crystal  symmetry  method  remark  lowest zone-center optical phonon frequency (negative if imaginary) [1/cm]
A15 V3Sn  Pm-3n  DFT (r2SCAN)  -  94.20
Ti2CrIr2NiIn2  P-4m2  DFT (r2SCAN)  doubtful  35.33